With HSE06 hybrid DFT, we obtain for the Mg-C pair (Mg_Al–C_Al) in sapphire (Al2O3) (charge -1, spin 1/2, about C1 symmetry, nucleus: O with 1 C at 1.37 Å, 1 Mg at 2.01 Å and 2 Al at 2.08 to 2.12 Å, 1.37 Å from the atom with the most spin) a smallest-magnitude principal value of the ¹⁷O hyperfine tensor of -11.7 MHz, an oxygen-17 hyperfine interaction tensor eigenvalue with the middle absolute value of -14.1 MHz, a principal component of A(¹⁷O) with the largest absolute value of -50.0 MHz and a core spin-polarisation contribution to A_iso(¹⁷O) of 6.73 MHz.